First-principles data

alpha-Al$_{2}$O$_{3}$ [R-3c], Na dopant on an Al site, charge -2 by r²SCAN (remark: such values missed their lab check, which had only other elements) => Al 2p binding energy shift relative to defect-free bulk in the initial-state approximation (single atom 2.7 Å from the defect centre) -1.15 eV, Al 2p ΔBE (initial state, defective minus perfect crystal, 3-atom average at 2.8 Å from the defect center) -0.98 eV, Al 2p ΔBE (initial state, defective minus perfect crystal, 3-atom average at 3.1 Å from the defect center) -0.90 eV